First-principles data

r²SCAN+rVV10 gives the (10-11) facet of Al2CuAg2 [R-3m] (9.9 Å slab) a work function φ of 4.18 eV. optB88-vdW gives a niobium-on-lanthanum substitution in Cu2La2O5 [Pbam] (1 in every 8 substituted) (remark: doubtful: it includes the strain energy of another functional's geometry) a substitution energy E_sub of 2.37 eV.